First-principles data

formula	space group	functional	energy of formation [eV/atom]
BiTa3Te5	Cm	r²SCAN+D4	-0.3
Ga2Ge2O7	P2_1/c	DFT (r2SCAN)	-1.9